{"compound": "Σ93 (825)[11-2] symmetric tilt grain boundary in fcc Ir", "method": "PBEsol", "remark": "not checked against measurements", "work of separation [J m-2]": 4.84}
{"compound": "bcc Mo(110)/S (3.6 atoms/nm²)/bcc Mo(110) interface", "system": "bottom layer named first, in-plane close-packed directions parallel", "method": "PBEsol", "remark": "the same calculation in r2SCAN missed its lab check; an idealized interface", "work of separation along the weakest cleavage plane [J m-2]": 4.79}
{"compound": "Σ55 (756)[11-2] symmetric tilt grain boundary in fcc Cu", "method": "RPBE", "remark": "not checked against measurements", "work of separation [J m-2]": 1.86}
{"compound": "the Σ27 (552)[1-10] symmetric tilt grain boundary in bcc W", "method": "RPBE", "remark": "not checked against measurements", "work of separation [J m-2]": 4.22}
{"compound": "CSL Σ3 symmetric tilt grain boundary on (111), tilt axis [11̄0], in fcc Al", "method": "r2SCAN", "remark": "not checked against measurements", "work of separation [J m-2]": 1.82}